Computed values

r2SCAN meta-GGA gives F migration by the interstitial mechanism in MoSi2 in I4/mmm (at the highest saddle for diffusion in three dimensions, F next to 2 Si and 2 Mo) a vibrational energy ħω of F in the fixed host (lower of two modes across the path) of 55 meV and a vibrational energy ħω of F in the fixed host (higher of two modes across the path) of 67 meV.

r2SCAN meta-GGA predicts that interstitial F (F_{i}) diffusion in hafnium diboride in P6/mmm, No. 191 ((001) in-plane diffusion, highest-lying saddle configuration, fluorine neighboured by 2 Hf and 4 B) has a vibrational energy ħω of F in the fixed host (lower of two modes across the path) of 42 meV and a vibrational energy ħω of F in the fixed host (higher of two modes across the path) of 103 meV.

r2SCAN meta-GGA gives interstitial F (F_{i}) diffusion in zirconium disilicide in Cmcm, No. 63 (at the highest-energy saddle point for 3D diffusion, F coordinated by 2 Si and 2 Zr) a vibrational energy ħω of F in the fixed host (lower of two modes across the path) of 46 meV and a vibrational energy ħω of F in the fixed host (higher of two modes across the path) of 55 meV.

r2SCAN meta-GGA gives F migration by the interstitial mechanism in NbC in Fm-3m (at rest F takes a site of C and pushes that atom out, at the highest saddle for diffusion in three dimensions, F next to 1 C and 3 Nb, host C displaced off the lattice sites) a vibrational energy ħω of F in the fixed host (lowest of three modes) of 37 meV, a vibrational energy ħω of F in the fixed host (middle of three modes) of 54 meV and a vibrational energy ħω of F in the fixed host (highest of three modes) of 54 meV.